Calculated properties

Formula  Space group  Case  Method  Result
Ir$_2$AuZn$_3$  P4/mmm  Mg$_\text{Zn}$ center (next to 4 Au, 4 Ir and 6 Zn), site fraction 1/12  DFT (r2SCAN)  unit-cell parameter a 3.100 Å; length of lattice vector c 8.894 Å; ⟨d$_{NN}$⟩ (dopant site, 14-fold coordination) 2.851 Å; change in average atomic volume 0.673 %
BaSb  P-62m  La$_\text{Ba}$ center (site 2 of 2), site fraction 1/18  DFT (r2SCAN)  unit-cell parameter a 9.266 Å; length of lattice vector c 6.939 Å; ⟨d$_{NN}$⟩ (dopant site, 6-fold coordination) 3.398 Å; change in average atomic volume -1.652 %
BaH$_4$O$_2$I$_2$  C2/c  Te$_\text{I}$ center, site fraction 1/8  hybrid DFT (HSE06)  unit-cell parameter a 11.25 Å; lattice parameter b 7.702 Å; length of lattice vector c 8.580 Å; ⟨d$_{NN}$⟩ (dopant site, 2-fold coordination) 2.656 Å; change in average atomic volume 0.234 %
PdNi$_4$  -  (110)-oriented film, film thickness ~8 Å, {210}-oriented with respect to the parent cubic axes  DFT-PBEsol  unit-cell parameter a 3.560 Å; lattice parameter b 7.969 Å; ⟨d$_{NN}$⟩ 2.417 Å; vertical height h between the lowest and highest atoms 6.899 Å